Calculated properties

Crystal  System  Method  Remark  Excess energy of Ga on a substitutional site over the most favorable Ga configuration there [eV]  Substitutional gallium–copper vacancy pair energy relative to the most stable gallium state there [eV]
Ga diffusion along the coincidence interface of Cu(111) with N-terminated WC-type TaN(0001)  matched at 4:3 surface cells, rotated by 30°, TaN strained by -0.6% and -0.6%  r²SCAN  this method missed its lab check; an idealized interface  0.00  0.26